DFT results

Crystal; System; Method; Remark; Quadrupole coupling constant C_Q of ¹¹⁵In [MHz]; Asymmetry parameter of the nuclear quadrupole interaction
amorphous InGaZnO4 (cooled at 3 K/ps); "In atom (neighbours O at 2.05, 2.07, 2.08, 2.20 and 2.29 Å; nearest metal Zn at 3.15 Å; 2.67 Å from the defect) at interstitial H (charge +1; as a hydroxyl; nearest metals In at 2.5 Å, In at 2.7 Å, In at 2.7 Å, Zn at 2.7 Å and Ga at 2.7 Å)"; LAK on r2SCAN geometries; "such values missed their lab check, which had only other elements; a learned potential made the glass"; 355; 0.67